HSE06 on r²SCAN+rVV10 geometries gives HfO2 (polar orthorhombic, No. 29) doped with Gd and Ta on 6.25% and 6.25% of the cation sites respectively (fully relaxed at zero stress, one Hf28Gd2Ta2O64 special quasirandom structure, uniform switching path that exchanges the polar and spacer layers) (remark: not checked against measurements; may be too low, as this method's own top may lie elsewhere; another path to the same state is lower) a ferroelectric switching barrier of 34.1 meV per formula unit.
GGA-PBEsol gives ZrO2 in space group Pca2₁ (No. 29) (biaxial strain -1% in the (111) film plane, domain-wall-free switching along the path that swaps polar and spacer layers) (remark: not checked against measurements) a ferroelectric switching barrier of 40.2 meV per formula unit and a P_sp (half the switching charge along c) of 56.7 μC cm⁻².
GGA-PBEsol predicts that polar orthorhombic Hf0.5Zr0.5O2 with Ce substituting for 6.25% of the cations (stress-free, single Hf15Zr15Ce2O64 special quasirandom structure, collective polarization reversal through the nonpolar tetragonal intermediate) (remark: not checked against measurements) has a ferroelectric switching barrier of 47.3 meV per formula unit, a reaction energy of polarization switching, E_final − E_initial, without dopant rearrangement of 2.8 meV per formula unit and a P_sp (half the switching charge along c) of 51.8 μC cm⁻².
HSE06 on r²SCAN+rVV10 geometries predicts that Hf0.5Zr0.5O2 (polar orthorhombic, No. 29) doped with Ga and Ta on 3.12% and 3.12% of the cation sites respectively (fully relaxed at zero stress, one Hf15Zr15GaTaO64 special quasirandom structure, uniform switching path that exchanges the polar and spacer layers) (remark: not checked against measurements; may be too low, as this method's own top may lie elsewhere; another path to the same state is lower) has a ferroelectric switching barrier of 29.7 meV per formula unit.
r²SCAN+rVV10 gives Hf-doped wurtzite Al0.75Sc0.25N with Hf on 6.25% of cation sites and charge-compensating vacancies on 2.08% of cation sites (no applied stress, one quasirandom Al32Sc12Hf3N48 supercell, single-domain homogeneous reversal by way of the h-BN-type structure) (remark: not checked against measurements) a ferroelectric switching barrier of 84.8 meV per formula unit, a reaction energy of polarization switching, E_final − E_initial, without dopant rearrangement of 9.5 meV per formula unit and a P_sp (half the switching charge along c) of 101.7 μC cm⁻².
DFT-LDA gives wurtzite ZnO with Mg on 50% of the cation sites ((0001) film at -1% biaxial strain, one quasi-random Zn24Mg24O48 cell, uniform polarization reversal through the layered hexagonal structure) (remark: not checked against measurements) a ferroelectric switching barrier of 240.6 meV per formula unit and a reaction energy of polarization switching, E_final − E_initial, without dopant rearrangement of -0.1 meV per formula unit.
r2SCAN meta-GGA gives the polar Pca2₁ phase of Hf0.5Zr0.5O2 with 12.5 cat.% Bi and compensating vacancies on 3.12% of O sites (unstressed, one Hf14Zr14Bi4O62 SQS, uniform polarization inversion, SA-type oxygen displacement across the cation planes, Pbcm structure on the path) (remark: not checked against measurements) a ferroelectric switching barrier of 175.5 meV per formula unit, a reaction energy of polarization switching, E_final − E_initial, without dopant rearrangement of 35.5 meV per formula unit and a P_sp (half the switching charge along c) of 72.1 μC cm⁻².
r2SCAN meta-GGA gives 6.25% Ce-substituted polar orthorhombic HfO2 (Pca21) with layer-by-layer dopant filling of adjacent cation planes normal to b (lowest unconstrained ferroelectric switching pathway identified for 32 f.u., Hf30Ce2O64 supercell, zero external stress) (remark: not checked against measurements) a ferroelectric switching barrier of 65.0 meV per formula unit.
GGA-PBEsol gives polar orthorhombic (Pca21) ZrO2 with Sc on 12.5% of the cation sites and F on 6.25% of the anion sites (stress-free, one quasi-random Zr28Sc4O60F4 cell, uniform polarization reversal with oxygen crossing the cation planes, through Pbcm) (remark: not checked against measurements) a ferroelectric switching barrier of 117.4 meV per formula unit, a reaction energy of polarization switching, E_final − E_initial, without dopant rearrangement of -0.1 meV per formula unit and a P_sp (half the switching charge along c) of 62.5 μC cm⁻².
r2SCAN meta-GGA predicts that Si-doped wurtzite AlN with Si on 18.8% of cation sites and charge-compensating vacancies on 6.25% of cation sites (0 GPa, one Al36Si9N48 quasirandom supercell, lowest of the unconstrained ferroelectric switching paths found, 48 formula units) (remark: not checked against measurements) has a ferroelectric switching barrier of 74.9 meV per formula unit.
HSE06 on r²SCAN+rVV10 geometries predicts that polar orthorhombic (Pca21) HfO2 with Al on 6.25% of the cation sites and compensating vacancies on 1.56% of the O sites ((111) film at -1% biaxial strain, one quasi-random Hf30Al2O63 cell, uniform polarization reversal through the tetragonal structure) (remark: not checked against measurements; the tetragonal structure is distorted) has a ferroelectric switching barrier of 35.8 meV per formula unit.
DFT-LDA gives wurtzite GaN alloyed with Lu at 8.33% of the cation sites ((0001) epitaxial film, biaxial strain of +3%, alloy modelled by one Ga44Lu4N48 SQS, spatially uniform P reversal passing through hexagonal BN-like layers) (remark: not checked against measurements) a ferroelectric switching barrier of 368.6 meV per formula unit, a reaction energy of polarization switching, E_final − E_initial, without dopant rearrangement of 0.1 meV per formula unit and a P_sp (half the switching charge along c) of 118.9 μC cm⁻².
HSE06 on r²SCAN+rVV10 geometries gives the polar Pca2₁ phase of Hf0.5Zr0.5O2 with 3.12 cat.% Ca and compensating vacancies on 1.56% of O sites ((001) film with ε_xx = ε_yy = 0% in the film plane, one Zr16Hf15CaO63 SQS supercell, all polar units switched together via the tetragonal phase) (remark: not checked against measurements) a ferroelectric switching barrier of 47.5 meV per formula unit.
DFT-LDA gives wurtzite AlN alloyed with Sc at 16.7% of the cation sites ((0001) epitaxial film, +3% biaxial strain, alloy modeled by one Al40Sc8N48 SQS, polarization reversal of 48 formula units along the lowest path found without constraints) (remark: not checked against measurements) a ferroelectric switching barrier of 57.2 meV per formula unit.
DFT-LDA gives polar orthorhombic Hf0.5Zr0.5O2 with Sn substituting for 12.5% of the cations (stress-free, single Hf14Zr14Sn4O64 special quasirandom structure, collective polarization reversal through the nonpolar tetragonal intermediate) (remark: not checked against measurements; the tetragonal structure is no minimum here, so the path may pass by others) a ferroelectric switching barrier of 51.4 meV per formula unit, a reaction energy of polarization switching, E_final − E_initial, without dopant rearrangement of 0.3 meV per formula unit and a P_sp (half the switching charge along c) of 53.6 μC cm⁻².
r2SCAN meta-GGA predicts that wurtzite GaN alloyed with Gd at 16.7% of the cation sites ((0001) epitaxial film, biaxial strain of -1%, alloy modelled by one Ga40Gd8N48 SQS, spatially uniform P reversal passing through hexagonal BN-like layers) (remark: not checked against measurements) has a ferroelectric switching barrier of 487.3 meV per formula unit and a reaction energy of polarization switching, E_final − E_initial, without dopant rearrangement of 5.2 meV per formula unit.
GGA-PBEsol gives the polar Pca2₁ phase of Hf0.5Zr0.5O2 with 6.25 cat.% La and compensating vacancies on 1.56% of O sites ((001) film with ε_xx = ε_yy = -3% in the film plane, one Hf15Zr15La2O63 SQS supercell, all polar units switched together via the tetragonal phase) (remark: not checked against measurements; the tetragonal structure is distorted) a ferroelectric switching barrier of 55.9 meV per formula unit, a reaction energy of polarization switching, E_final − E_initial, without dopant rearrangement of 45.7 meV per formula unit and a P_sp (half the switching charge along c) of 50.5 μC cm⁻².
GGA-PBEsol predicts that wurtzite Al0.67Sc0.33N with B on 4.17% of the cation sites (stress-free, one quasi-random Al30Sc16B2N48 cell, lowest unconstrained path found for polarization reversal in 48 formula units) (remark: not checked against measurements) has a ferroelectric switching barrier of 49.6 meV per formula unit.
DFT-LDA predicts that wurtzite GaN with B on 2.08% of the cation sites (stress-free, one quasi-random Ga47BN48 cell, uniform polarization reversal through the layered hexagonal structure) (remark: not checked against measurements) has a ferroelectric switching barrier of 480.4 meV per formula unit and a reaction energy of polarization switching, E_final − E_initial, without dopant rearrangement of 0.0 meV per formula unit.
r2SCAN meta-GGA predicts that HfO2 in space group Pca2₁ (No. 29) ((001) orientation, -2% biaxial strain, uniform P reversal, +P → tetragonal → -P) (remark: not checked against measurements) has a ferroelectric switching barrier of 90.0 meV per formula unit and a P_sp (half the switching charge along c) of 58.7 μC cm⁻².
HSE06 on r²SCAN+rVV10 geometries gives the polar Pca2₁ phase of HfO2 with 3.12 cat.% Ba and compensating vacancies on 1.56% of O sites ((111) film with ε_xx = ε_yy = +2% in the film plane, one Hf31BaO63 SQS supercell, all polar units switched together via the tetragonal phase) (remark: not checked against measurements; the tetragonal structure is no minimum here, so the path may pass by others) a ferroelectric switching barrier of 56.7 meV per formula unit.
DFT-LDA gives Pca21-phase Hf0.5Zr0.5O2 doped with 12.5% Al and 6.25% Ce (cation-site basis) and containing 3.12% compensating O vacancies (O-site basis) (unstressed, one Hf13Zr13Al4Ce2O62 SQS, uniform polarization inversion, SA-type oxygen displacement across the cation planes, Pbcm structure on the path) (remark: not checked against measurements) a ferroelectric switching barrier of 153.0 meV per formula unit, a reaction energy of polarization switching, E_final − E_initial, without dopant rearrangement of 1.6 meV per formula unit and a P_sp (half the switching charge along c) of 84.9 μC cm⁻².
r²SCAN+rVV10 gives wz-AlN:Mg,Si with 12.5% Mg and 12.5% Si as percentages of all cation sites (no applied stress, one quasirandom Al36Mg6Si6N48 supercell, single-domain homogeneous reversal by way of the h-BN-type structure) (remark: not checked against measurements) a ferroelectric switching barrier of 225.7 meV per formula unit, a reaction energy of polarization switching, E_final − E_initial, without dopant rearrangement of -1.1 meV per formula unit and a P_sp (half the switching charge along c) of 134.7 μC cm⁻².
HSE06 on r²SCAN+rVV10 geometries predicts that wurtzite GaN with Be on 12.5% of the cation sites and compensating vacancies on 4.17% of the N sites (0 GPa, one Ga42Be6N46 quasirandom supercell, lowest of the unconstrained ferroelectric switching paths found, 48 formula units) (remark: not checked against measurements) has a ferroelectric switching barrier of 91.1 meV per formula unit.